First-principles data

1. Ag2W2O7 (space group P-1), neutral W vacancy, site 2i at 0.23 0.79 0.05, W-rich: r2SCAN meta-GGA unrelaxed formation energy 17.40 eV, change of net moment 2 μB
2. La-Ni-In compound LaNiIn (space group P-62m), neutral indium monovacancy, In-rich: r2SCAN meta-GGA unrelaxed formation energy 2.21 eV, change of net moment 0.0 μB
3. barium nitride (Ba3N) (space group P6_3/mcm), neutral barium monovacancy, Ba-rich: r²SCAN+rVV10 unrelaxed formation energy 2.01 eV
4. V6CS2 (space group C2/m), neutral vanadium monovacancy, site 4i at 0.35 0 0.57, V-rich: r2SCAN meta-GGA unrelaxed formation energy 1.92 eV, change of net moment 0.0 μB
5. barium silver tin sulfide (BaAg2SnS4) (space group I222), neutral tin monovacancy, Sn-rich: r2SCAN meta-GGA unrelaxed formation energy 5.06 eV, change of net moment 0.0 μB
6. indium aluminum antimonide (InAl3Sb4) (space group P-43m), neutral antimony monovacancy, Sb-rich: r²SCAN+rVV10 unrelaxed formation energy 4.27 eV, change of net moment 1 μB
7. FeB4 (iron tetraboride) (space group Pnnm), neutral boron monovacancy, site 4g at 0.25 0.69 0, B-rich: r2SCAN meta-GGA unrelaxed formation energy 0.02 eV
8. beta-aluminum fluoride, neutral fluorine monovacancy, site 4c at 0 0.03 0.25, F-rich: r2SCAN meta-GGA unrelaxed formation energy 7.31 eV, change of net moment 1 μB